{"formula": "V_O at the 180° (010) domain wall in orthorhombic Pca2_1 HfO2", "case": "locally Pbca wall with tetragonal-mode reversal but no polar-layer shift, moving with O going through the metal plane, one q = 0 defect per 53 Å² of wall, located at (0.25, 0.25, 0.25) in the non-polar parent cell, 4-fold O site", "xc": "r2SCAN+rVV10", "remark": "not checked against measurements", "ΔE‡ of the domain-wall step through the defect, easier direction [eV]": 0.867, "barrier to the wall stepping through the defect in the less favourable direction [eV]": 0.868, "overall DW propagation barrier across the defect site (easier direction) [eV]": 0.868, "ΔE_barrier for the DW to pass the defect, overall, harder direction [eV]": 0.874, "clean-wall barrier for an equal wall area [eV]": 0.826}
{"formula": "a proton bound to O at the 180° domain wall on (110) in polar orthorhombic (Pca21) HfO2", "case": "with the tetragonal pattern reversed and the polar layers in register, charge +1, defect at (0.25, 0.75, 0.25) of the non-polar parent's cell, 3-fold O site, one defect per 73 Å² of wall, wall moving with oxygen crossing the cation plane", "xc": "PBEsol on r2SCAN+rVV10 geometries", "remark": "not checked against measurements; depends on the cell's width; a lower path may be missing; uncorrected for its images' field, which can attract the wall", "ΔE‡ of the domain-wall step through the defect, easier direction [eV]": 0.224, "barrier to the wall stepping through the defect in the less favourable direction [eV]": 0.328, "overall DW propagation barrier across the defect site (easier direction) [eV]": 0.429, "ΔE_barrier for the DW to pass the defect, overall, harder direction [eV]": 0.429}
{"formula": "proton bonded to O at the 180° domain wall on (010) in polar orthorhombic (Pca2₁) ZrO2", "case": "locally Pbca wall with tetragonal-mode reversal but no polar-layer shift, moving with O going through the metal plane, one q = +1 defect per 54 Å² of wall, located at (0.25, 0.75, 0.25) in the non-polar parent cell, 3-fold O site", "xc": "HSE06 on r2SCAN+rVV10 geometries", "remark": "not checked against measurements; uncorrected for its images' field, which can attract the wall", "ΔE‡ of the domain-wall step through the defect, easier direction [eV]": 0.753, "barrier to the wall stepping through the defect in the less favourable direction [eV]": 0.808, "overall DW propagation barrier across the defect site (easier direction) [eV]": 0.848, "ΔE_barrier for the DW to pass the defect, overall, harder direction [eV]": 0.870}
{"formula": "Hf in place of Zr at the 180° domain wall on (010) in polar orthorhombic (Pca21) Hf0.5Zr0.5O2", "case": "with the tetragonal pattern kept and the polar layers in register, cations ordered in planes that alternate along c, charge 0, defect at (0.5, 0, 0.5) of the non-polar parent's cell, one defect per 53 Å² of wall, wall moving with oxygen staying in its cation tetrahedron", "xc": "PBEsol on r2SCAN+rVV10 geometries", "remark": "not checked against measurements", "ΔE‡ of the domain-wall step through the defect, easier direction [eV]": 0.149, "barrier to the wall stepping through the defect in the less favourable direction [eV]": 0.173, "overall DW propagation barrier across the defect site (easier direction) [eV]": 0.175, "ΔE_barrier for the DW to pass the defect, overall, harder direction [eV]": 0.176, "clean-wall barrier for an equal wall area [eV]": 0.127}
{"formula": "Al in place of Hf paired with a vacancy of O at the 180° domain wall on (010) in polar orthorhombic (Pca21) HfO2", "case": "with the tetragonal pattern reversed and the polar layers in register, which is locally Pbca, charge +1, defect at (0, 0, 0) and (0.25, -0.25, 0.25) of the non-polar parent's cell, 3-fold O site, one defect per 53 Å² of wall, wall moving with oxygen crossing the cation plane", "xc": "HSE06 on r2SCAN+rVV10 geometries", "remark": "not checked against measurements; uncorrected for its images' field, which can attract the wall", "ΔE‡ of the domain-wall step through the defect, easier direction [eV]": 1.048, "barrier to the wall stepping through the defect in the less favourable direction [eV]": 1.164, "overall DW propagation barrier across the defect site (easier direction) [eV]": 1.224, "ΔE_barrier for the DW to pass the defect, overall, harder direction [eV]": 1.225}
{"formula": "Mg-on-Li substitutional defect at the 180° ferroelectric domain wall parallel to (11-20) in R3c LiNbO3", "case": "Y domain wall, defect in charge state +1 at fractional (0.25, 0.25, 0.25) of the non-polar rhombohedral parent cell, 82 Å² of wall area per defect", "xc": "r2SCAN+rVV10", "remark": "not checked against measurements; uncorrected for its images' field, which can attract the wall", "ΔE‡ of the domain-wall step through the defect, easier direction [eV]": 0.491, "barrier to the wall stepping through the defect in the less favourable direction [eV]": 0.538, "overall DW propagation barrier across the defect site (easier direction) [eV]": 0.597, "ΔE_barrier for the DW to pass the defect, overall, harder direction [eV]": 0.600}
{"formula": "Y replacing a host Hf atom at the head-to-tail 90° domain wall lying in the (011) plane of orthorhombic Hf0.5Zr0.5O2 (Pca2_1, No. 29)", "case": "a twin that exchanges b and c, by the operation (a,c,b), cations ordered in planes that alternate along a, charge -1, defect at (0, 0, 0) of the non-polar parent's cell, one defect per 75 Å² of wall, wall moving with oxygen staying in its cation tetrahedron", "xc": "LDA on r2SCAN+rVV10 geometries", "remark": "not checked against measurements; the periodic cell distorts the wall's potential step; uncorrected for its images' field, which can attract the wall", "ΔE‡ of the domain-wall step through the defect, easier direction [eV]": 0.003, "barrier to the wall stepping through the defect in the less favourable direction [eV]": 0.196, "overall DW propagation barrier across the defect site (easier direction) [eV]": 0.284, "ΔE_barrier for the DW to pass the defect, overall, harder direction [eV]": 0.357}
{"formula": "As in place of N at the 180° domain wall on (10-10) in wurtzite AlN", "case": "the zigzag inversion boundary IDB*, charge 0, one defect per 185 Å² of wall, wall moving held flat", "xc": "LDA on r2SCAN+rVV10 geometries", "remark": "not checked against measurements", "ΔE‡ of the domain-wall step through the defect, easier direction [eV]": 5.613, "barrier to the wall stepping through the defect in the less favourable direction [eV]": 5.725, "overall DW propagation barrier across the defect site (easier direction) [eV]": 5.837, "ΔE_barrier for the DW to pass the defect, overall, harder direction [eV]": 5.842, "clean-wall barrier for an equal wall area [eV]": 5.791}
{"formula": "lanthanum replacing hafnium paired with a vacancy of oxygen at the 180-degree domain wall on (010) in polar orthorhombic (Pca21) HfO2", "case": "with tetragonal displacements inverted across the wall and no slip of the polar layers, giving local Pbca order, defect associate of charge +1 occupying (0, 0, 0) and (0.25, -0.25, -0.25) in reduced coordinates of the nonpolar parent, 3-fold oxygen site, 53 Å² of wall per associate, wall motion taking oxygen across the cation plane", "xc": "r2SCAN on r2SCAN+rVV10 geometries", "remark": "not checked against measurements; the defect partly reverses its neighbours; the defect changes its form as the wall passes; a layer can be half reversed, so the wall's places are only nominal; the defect's form is only metastable; a lower path may be missing; a lower form on the path isn't counted; a well on the path isn't counted; uncorrected for its images' field, which can attract the wall", "ΔE‡ of the domain-wall step through the defect, easier direction [eV]": 1.094, "barrier to the wall stepping through the defect in the less favourable direction [eV]": 1.271}
{"formula": "scandium replacing aluminum paired with a vacancy of nitrogen at the 180-degree domain wall on (10-10) in wurtzite AlN", "case": "inversion boundary IDB* with zigzag structure, defect charge state +1, located at (0.333, 0.667, 0) and (0.333, 0.667, 0.5) of the paraelectric parent cell, periodic wall area 93 Å² per defect, wall moved without bending", "xc": "PBEsol on r2SCAN+rVV10 geometries", "remark": "not checked against measurements; uncorrected for its images' field, which can attract the wall", "ΔE‡ of the domain-wall step through the defect, easier direction [eV]": 2.537, "barrier to the wall stepping through the defect in the less favourable direction [eV]": 3.012, "overall DW propagation barrier across the defect site (easier direction) [eV]": 3.100, "ΔE_barrier for the DW to pass the defect, overall, harder direction [eV]": 3.348}
{"formula": "wurtzite AlN, 180° DW, (21-30) wall plane, V_N at the wall", "case": "an IDB* broken by a kink at every 2.5 cells, which steps forward by shifting these kinks along, carrying one defect of charge +1 on every 82 Å² of wall", "xc": "LDA on r2SCAN+rVV10 geometries", "remark": "not checked against measurements; uncorrected for its images' field, which can attract the wall", "ΔE‡ of the domain-wall step through the defect, easier direction [eV]": 0.558, "barrier to the wall stepping through the defect in the less favourable direction [eV]": 0.559, "overall DW propagation barrier across the defect site (easier direction) [eV]": 1.196, "ΔE_barrier for the DW to pass the defect, overall, harder direction [eV]": 1.221}
{"formula": "substitutional nitrogen at the O site in the 180° polarization domain wall lying on (010) in Pca2_1 Hf0.5Zr0.5O2", "case": "Pbca-like wall with tetragonal mode reversed and polar layers in registry, layered cation order along c, q = -1, defect at (0.25, 0.75, 0.25) in the nonpolar parent cell, 3-fold coordinated O site, one defect per 53 Å² of wall, wall motion with O passing through the cation plane", "xc": "LDA on r2SCAN+rVV10 geometries", "remark": "not checked against measurements; uncorrected for its images' field, which can attract the wall", "ΔE‡ of the domain-wall step through the defect, easier direction [eV]": 0.755, "barrier to the wall stepping through the defect in the less favourable direction [eV]": 0.798, "overall DW propagation barrier across the defect site (easier direction) [eV]": 0.809, "ΔE_barrier for the DW to pass the defect, overall, harder direction [eV]": 0.837}
{"formula": "substitutional zirconium at the Hf site in the 180° polarization domain wall lying on (010) in Pca2_1 HfO2", "case": "with the tetragonal pattern reversed and the polar layers in register, which is locally Pbca, charge 0, defect at (0, 0, 0) of the non-polar parent's cell, one defect per 53 Å² of wall, wall moving with oxygen staying in its cation tetrahedron", "xc": "HSE06 on r2SCAN+rVV10 geometries", "remark": "not checked against measurements", "ΔE‡ of the domain-wall step through the defect, easier direction [eV]": 1.910, "barrier to the wall stepping through the defect in the less favourable direction [eV]": 1.913, "overall DW propagation barrier across the defect site (easier direction) [eV]": 1.934, "ΔE_barrier for the DW to pass the defect, overall, harder direction [eV]": 1.934, "clean-wall barrier for an equal wall area [eV]": 1.934}
{"formula": "Nb-on-Ta substitutional defect at the 180° ferroelectric domain wall parallel to (11-20) in R3c LiTaO3", "case": "Y domain wall, defect in charge state 0 at fractional (0.5, 0.5, 0.5) of the non-polar rhombohedral parent cell, 81 Å² of wall area per defect", "xc": "r2SCAN on r2SCAN+rVV10 geometries", "remark": "not checked against measurements", "ΔE‡ of the domain-wall step through the defect, easier direction [eV]": 0.139, "barrier to the wall stepping through the defect in the less favourable direction [eV]": 0.139, "overall DW propagation barrier across the defect site (easier direction) [eV]": 0.171, "ΔE_barrier for the DW to pass the defect, overall, harder direction [eV]": 0.172, "clean-wall barrier for an equal wall area [eV]": 0.116}
{"formula": "substitutional aluminum at the Zr site in the 180° polarization domain wall lying on (010) in Pca2_1 ZrO2", "case": "wall without tetragonal-mode reversal or polar-layer shift, moving with O kept inside its cation tetrahedron, one q = -1 defect per 54 Å² of wall, located at (0, 0, 0) in the non-polar parent cell", "xc": "PBEsol on r2SCAN+rVV10 geometries", "remark": "not checked against measurements; the wall slides freely from some places; uncorrected for its images' field, which can attract the wall", "ΔE‡ of the domain-wall step through the defect, easier direction [eV]": 0.116, "barrier to the wall stepping through the defect in the less favourable direction [eV]": 0.241, "overall DW propagation barrier across the defect site (easier direction) [eV]": 0.478, "ΔE_barrier for the DW to pass the defect, overall, harder direction [eV]": 0.479}
{"formula": "O vacancy at the 180° domain wall on (100) in tetragonal PbTiO3", "case": "under SrTiO3 epitaxial constraint on a and b, charge state +2, defect at (0, 0.5, 0.5) in paraelectric-cell coordinates, wall area per defect 65 Å², wall advancing as a flat plane", "xc": "r2SCAN+rVV10", "remark": "not checked against measurements; uncorrected for its images' field, which can attract the wall", "ΔE‡ of the domain-wall step through the defect, easier direction [eV]": 0.225, "barrier to the wall stepping through the defect in the less favourable direction [eV]": 0.433, "overall DW propagation barrier across the defect site (easier direction) [eV]": 0.612, "ΔE_barrier for the DW to pass the defect, overall, harder direction [eV]": 0.613}